Calculated properties

Formula  Space group  Method  Average volume per atom [Å^3/atom]
InAlTeSe₂  Cm  rVV10  28.9
Sn₅C₄O  R-3m  r²SCAN+D3(BJ)  13.8